First-principles data

formula, symmetry, system, method, isotropic ¹³C hyperfine coupling a [MHz], axial ¹³C hyperfine coupling b (A∥ = a + 2b) [MHz], net spin on the atom (in its Voronoi cell) [electrons]
3C-SiC, "F-43m, #216", "substitutional Cu impurity at the Si site (CuSi), 3C polytype, charge -1, spin 1, about C3v symmetry, nucleus: C with 3 Si at 1.84 to 1.86 Å and 1 Cu at 2.02 Å, 2.02 Å from the atom with the most spin, mean of 3 alike", DD-PBE0 on HSE06 geometries, 28.5, 14.1, 0.311
diamond (C), -, "Sn–vacancy complex (SnC–VC), charge +1, spin 1/2, about C2h symmetry, nucleus: C with 4 C at 1.52 to 1.55 Å, 2.41 Å from the atom with the most spin, mean of 4 alike", DD-PBE0 on HSE06 geometries, 8.76, 2.45, 0.016